DFT results

Sn2Sr (space group R-3m, No. 166); r²SCAN+rVV10; density ρ: 5.41 g cm⁻³; ΔE vs. competing phases: -35 meV atom⁻¹; E_coh: 3.59 eV/atom; N(E_F): 0.08 per eV per atom
NbSiZr(210) surface (space group Pnma, No. 62); DFT-r2SCAN; surface energy per unit area: 2.1 J m-2
Cu2Ga2Se5Ta (space group R-3m, No. 166); r²SCAN+rVV10; formation energy from the elements: -0.4 eV/atom
SrCu3Tc4O12 (space group Im-3); r²SCAN+U; mean atomic volume: 11 A^3/atom